antiferrodistortive strontium titanium oxide, point defect Tc_{Ti}, charge 0, spin 3/2, about C1 symmetry, nucleus: Tc with 6 O at 1.97 to 2.00 Å, part of the defect and with the most spin / PBEsol on HSE06 geometries (remark: not checked against measurements; some of the distortion may be the host's own; the sign means little, as η is near 1) / ⁹⁹Tc quadrupole coupling χ = eQV_zz/h: 0.61 MHz
monoclinic gallium oxide, Tc-on-Ga substitution, charge +2, spin 1, on the Ga site with 6 O at a mean 2.00 Å, about C1 symmetry, nucleus: Tc with 6 O at 1.84 to 2.05 Å, part of the defect and with the most spin / DD-PBE0 on HSE06 geometries (remark: not checked against measurements) / ⁹⁹Tc quadrupole coupling χ = eQV_zz/h: 37.7 MHz